Computed values

- dissociation of adsorbed Al(N(CH3)2)(cyclopentadienyl) into adsorbed Al(N(CH3)2) and adsorbed cyclopentadienyl on the Al-terminated (10-11) surface of Ni2Al3: rev-vdW-DF2 aluminum-carbon distance in the activated complex (bond being broken) 2.48 Å, TS imaginary mode frequency with a frozen slab (absolute value) 41 cm^-1, net atomic Bader charges summed over the adsorbate in the transition state -1.10 e, ΔZPE‡ (forward) 0.01 eV